DFT results

compound, system, functional, remark, electron affinity [eV]
W2MoS4Se2, sheet, DFT-LDA, doubtful, 4.23